Computed values

We ran r²SCAN+rVV10 on a Cl atom (bonded to Si; Cl-Si 2.16 Å) of intact adsorbed Si2Cl6 on bare m-HfO2(001) surface (adsorption density 0.95 nm⁻²) (remark: the surface is metastable, as it has a lower form; at best metastable, as a reacted form is lower) and found that its Δz above the uppermost heavy atom of the adsorbate-free surface is 2.9 Å.